Simulation summary

When the neutral oxygen vacancy (V_O) (site 1 of 7) in CrCaP2O7 (space group P-1, #2) (44-atom host supercell) is calculated with r²SCAN+rVV10 (remark: not the ground state), the net spin magnetization integrated over the cell is 16 Bohr magnetons and the maximum local spin moment is 3.305 Bohr magnetons.
When a carbon-for-nitrogen substitution (C_N) (site 5 of 6) in Al5GaN6 (space group P3m1, #156) (5.56% C-doped) is calculated with mBJ, the net spin magnetization integrated over the cell is 1 Bohr magnetons and the maximum local spin moment is 0.361 Bohr magnetons.
We ran DFT-LDA on a zirconium-for-silver substitution (Zr_Ag) in silver tetracyanoborate (space group P-43m, #215) (substitution level 1/4) and found that its net spin magnetization integrated over the cell is 1 Bohr magnetons and its maximum local spin moment is 0.483 Bohr magnetons.
When Rb substituting for Ba in BaEu2NiO5 (space group Immm) (1 in 4) is calculated with HSE06 hybrid DFT, the net spin magnetization integrated over the cell is 55 Bohr magnetons and the maximum local spin moment is 5.973 Bohr magnetons.
When a neutral carbon antisite on the nitrogen site (C_N) in Al4CN2O (space group I-42m, #121) (40-atom host supercell) is calculated with r2SCAN meta-GGA, the net spin magnetization integrated over the cell is 1 Bohr magnetons and the maximum local spin moment is 0.333 Bohr magnetons.
We ran vdW-DF-cx on an arsenic-for-selenium substitution (As_Se) (next to 1 Cu and 1 Nb) in NbCu2KSe4 (space group Pm, #6) (substitution level 1/16) and found that its net spin magnetization integrated over the cell is 0.990 Bohr magnetons and its maximum local spin moment is 0.510 Bohr magnetons.
When a bismuth-for-sulfur substitution (Bi_S) (next to 1 Sb) in a sheet of SbS2 (substitution level 1/20) is calculated with HSE03, the net spin magnetization integrated over the cell is 1 Bohr magnetons and the maximum local spin moment is 0.153 Bohr magnetons.
When a cobalt-for-copper substitution (Co_Cu) in stannite CZGSe (space group I-42m, #121) (substitution level 1/8) is calculated with r2SCAN meta-GGA (remark: doubtful: the moment doesn't fit the electron count, so bands are partly filled on this k-mesh), the net spin magnetization integrated over the cell is 2.37 Bohr magnetons and the maximum local spin moment is 2.203 Bohr magnetons.
When P substituting for Se in MnHgC4N4Se4 (space group P1) (1 in 8) is calculated with DFT-LDA (remark: doubtful: the run may have ended in a false, metastable or unconverged electronic or spin state), the net spin magnetization integrated over the cell is 11 Bohr magnetons.
When a rhodium-for-bismuth substitution (Rh_Bi) in rhombohedral BFO (substitution level 1/8) is calculated with r2SCAN meta-GGA, the net spin magnetization integrated over the cell is 0.000 Bohr magnetons and the maximum local spin moment is 3.885 Bohr magnetons.
We ran DFT-LDA on a hafnium-for-magnesium substitution (Hf_Mg) in chalcopyrite magnesium germanium diphosphide (substitution level 1/8) (remark: doubtful) and found that its net spin magnetization integrated over the cell is 0.000 Bohr magnetons and its maximum local spin moment is 0.000 Bohr magnetons.
We ran mTASK on a gold-for-silicon substitution (Au_Si) (6-fold site) in BaSi4O9 (space group P-6c2, #188) (substitution level 1/8) and found that its net spin magnetization integrated over the cell is 0.995 Bohr magnetons and its maximum local spin moment is 0.428 Bohr magnetons.
When a neutral copper interstitial defect (Cu_i) in MnGeCl4 (space group C2/m, #12) (36-atom host supercell) is calculated with rVV10, the net spin magnetization integrated over the cell is 29 Bohr magnetons and the maximum local spin moment is 4.403 Bohr magnetons.
We ran r2SCAN meta-GGA on a phosphorus-for-oxygen substitution (P_O) (1-fold site) in W2InRbO8 (space group P-3m1, #164) (12.5% P-doped) and found that its net spin magnetization integrated over the cell is 1 Bohr magnetons and its maximum local spin moment is 0.446 Bohr magnetons.
When an arsenic-for-selenium substitution (As_Se) in yttrium selenide fluoride (space group P6_3/mmc, #194) (substitution level 1/8) is calculated with r2SCAN meta-GGA (remark: doubtful: the moment doesn't fit the electron count, so bands are partly filled on this k-mesh), the net spin magnetization integrated over the cell is 0.778 Bohr magnetons and the maximum local spin moment is 0.413 Bohr magnetons.
When Se substituting for Ge in orthorhombic CuGeO3 (space group Pmma) (25% Se) is calculated with optB88-vdW (remark: not the ground state), the net spin magnetization integrated over the cell is 0.007 Bohr magnetons and the maximum local spin moment is 0.001 Bohr magnetons.
When a neutral La vacancy in CaLa2O4 (space group Fd-3m) (28-atom cell) is calculated with GGA-PBEsol (remark: doubtful), the net spin magnetization integrated over the cell is 3 Bohr magnetons and the maximum local spin moment is 0.540 Bohr magnetons.
We ran BEEF-vdW on an iron-for-gallium substitution (Fe_Ga) in GaTi2C MAX phase (space group P6_3/mmc, #194) (substitution level 1/8) (remark: doubtful) and found that its net spin magnetization integrated over the cell is 1.459 Bohr magnetons.
When a boron-for-selenium substitution (B_Se) in β-gallium(II) selenide (substitution level 1/16) is calculated with r²SCAN+D3(BJ) (remark: doubtful: the moment doesn't fit the electron count, so bands are partly filled on this k-mesh), the net spin magnetization integrated over the cell is 0.829 Bohr magnetons and the maximum local spin moment is 0.075 Bohr magnetons.
When a ruthenium-for-gallium substitution (Ru_Ga) in alpha-silver gallate (substitution level 1/7) is calculated with GGA-PBEsol, the net spin magnetization integrated over the cell is 1.074 Bohr magnetons.
We ran rMS-RPBEl on a neutral tellurium antisite on the mercury site (Te_Hg) in Zn4HgS2Te3 (space group R3m, #160) (40-atom host supercell) and found that its net spin magnetization integrated over the cell is 2 Bohr magnetons and its maximum local spin moment is 0.480 Bohr magnetons.
When the neutral barium vacancy (V_Ba) in barium hafnium sulfide (space group R-3c, #167) (30-atom host supercell) is calculated with DFT-LDA (remark: doubtful), the net spin magnetization integrated over the cell is 0.004 Bohr magnetons.
We ran r2SCAN meta-GGA on Cd substituting for Si in SiO2 (space group I-42d) (1 in 16) and found that its net spin magnetization integrated over the cell is 2 Bohr magnetons and its maximum local spin moment is 0.318 Bohr magnetons.
We ran WC on an indium-for-magnesium substitution (In_Mg) in VMgO3 (space group Cmcm, #63) (substitution level 1/6) and found that its net spin magnetization integrated over the cell is 6.952 Bohr magnetons and its maximum local spin moment is 1.101 Bohr magnetons.
When an indium-for-zinc substitution (In_Zn) (3-fold site) in WZn2MgO6 (space group R3, #146) (substitution level 1/8) is calculated with r2SCAN meta-GGA, the net spin magnetization integrated over the cell is 1 Bohr magnetons and the maximum local spin moment is 0.169 Bohr magnetons.
We ran HLE16 on a lanthanum-for-tungsten substitution (La_W) in monoclinic zinc tungsten oxide (substitution level 1/4) and found that its net spin magnetization integrated over the cell is 3 Bohr magnetons and its maximum local spin moment is 0.811 Bohr magnetons.
When a zinc-for-germanium substitution (Zn_Ge) in nickel orthogermanate (space group Fd-3m, #227) (substitution level 1/4) is calculated with BEEF-vdW, the net spin magnetization integrated over the cell is 14 Bohr magnetons and the maximum local spin moment is 1.499 Bohr magnetons.
We ran r²SCAN+rVV10 on a manganese-for-iron substitution (Mn_Fe) in AlFeLa2O6 (space group C2/m, #12) (substitution level 1/4) (remark: not the ground state) and found that its net spin magnetization integrated over the cell is 19 Bohr magnetons and its maximum local spin moment is 4.036 Bohr magnetons.
When Nb substituting for In in zinc-blende InSb (space group F-43m) (1 in 16) is calculated with r2SCAN meta-GGA, the net spin magnetization integrated over the cell is 2 Bohr magnetons and the maximum local spin moment is 1.444 Bohr magnetons.
We ran WC on a lead-for-vanadium substitution (Pb_V) in VCs2Br6 (space group Fm-3m, #225) (substitution level 1/4) and found that its net spin magnetization integrated over the cell is 3 Bohr magnetons and its maximum local spin moment is 1.174 Bohr magnetons.
When a bromine-for-oxygen substitution (Br_O) (site 1 of 3) in thortveitite-type YDS (substitution level 1/21) is calculated with r2SCAN meta-GGA, the net spin magnetization integrated over the cell is 1 Bohr magnetons and the maximum local spin moment is 0.067 Bohr magnetons.
We ran r²SCAN+D3(BJ)-ATM on a tin-for-arsenic substitution (Sn_As) (site 2 of 2) in In7P3As4 (space group R3, #146) (substitution level 1/8) (remark: doubtful) and found that its net spin magnetization integrated over the cell is 0.250 Bohr magnetons and its maximum local spin moment is 0.041 Bohr magnetons.